Calculated properties

Formula, Symmetry, Case, Method, Remark, Result
monoclinic ZrO₂, P2₁/c, "Cl atom occupying an O lattice site neighboring an Y atom occupying a Zr lattice site, charge -1, spin 1/2, on the O site with 3 Zr at a mean 2.09 Å, about C1 symmetry, nucleus: Zr with 6 O at 2.09 to 2.29 Å and 1 Cl at 2.46 Å, with the most spin", HSE06, not checked against measurements, ⁹¹Zr nuclear quadrupole coupling constant (NQCC) -28.1 MHz; EFG asymmetry parameter η 0.78
HfZrO4, Pc, "Al on Hf's site next to Y on Zr's site, polar orthorhombic phase, Hf and Zr in alternate (001) planes, charge -1, spin 1/2, about C1 symmetry, nucleus: Zr with 7 O at 2.00 to 2.31 Å, 3.2 Å from the atom with the most spin", PBEsol on HSE06 geometries, this charge is never the stable one, ⁹¹Zr nuclear quadrupole coupling constant (NQCC) 45.4 MHz; Voronoi spin population of the atom -0.003 electrons